Calculated properties

With RPBE ΔSCF on r²SCAN+rVV10 geometries, we obtain for a surface Ru atom (bonded to 9 Ru, and to Sn of the adsorbate; level with the adsorbate-free surface's top heavy atom) beside reacted Sn(NMe2)4 (split into C6H18N3Sn (on Ru) and C2H6N (on Ru)) on bare Ru(0001) slab (adsorbed at an areal density of 0.99/nm²) (remark: its lab check passed, but had no case like this; other products may be lower) a BE(Ru 3d5/2) relative to the Fermi edge with single-line experimental calibration of 279.63 eV and a binding energy offset of the ruthenium 3d5/2 photoemission peak from the substrate's own peak of -0.36 eV.